First-principles data

At the GGA-PBEsol level, Ag1 Mg4 Rb3 Sb4 in I4mm, tetragonal (remark: doubtful: the cell and its end members may not have kept one structure) shows a mixing energy relative to RbMgSb and AgMgSb in the P4/nmm structure of 44.58 meV/atom.